Computed values

crystal  symmetry  case  method  remark  result
Nb4V2Si5  Ibam, orthorhombic  r2SCAN structure, axes c < a < b  LAK + Boltzmann transport with a constant mean free path  the same calculation in r2SCAN missed its lab check  apparent carrier density from the size of the mean Hall coefficient at 295 K 4.51 ×10²² cm⁻³; Hall mobility at 295 K per nm of mean free path 0.695 cm²/(V s)
amorphous SiOₓ with x = 1.75 (modelled as Si40O70)  -  reaction Si-O + H2O → Si-OH + H-O of one molecule with one Si-O bond, at one 1.63 Å bond picked as typical, with the attacked Si bonded to 4 O, and the leaving O to 2 Si at an angle of 139° to the bond, at the transition state  r²SCAN+rVV10  the glass is a bond-switching model; the highest of 2 saddles; a higher saddle may lie on the way  Bader charge of the attacked Si 3.23 e; Bader charge of the leaving O -1.50 e; Bader charge of the molecule's O -1.45 e; Bader charge of the transferred H 0.68 e